DFT results

With HSE06, we obtain for a defect pair of a boron-site vacancy and interstitial hydrogen in h-BN (at the measured lattice, charge -1, spin 1/2, about C2v symmetry, nucleus: B with 3 N at 1.41 to 1.48 Å, 1.41 Å from the atom with the most spin, mean of 2 alike) a C_Q(¹¹B) of 3.45 MHz, a quadrupolar asymmetry parameter η_Q of 0.30, a spin density integrated over the atom's Voronoi cell of 0.012 electrons, a net s-electron spin within the atom's projector augmented-wave sphere of 0.002 electrons and a net p-electron spin within the atom's projector augmented-wave sphere of 0.005 electrons.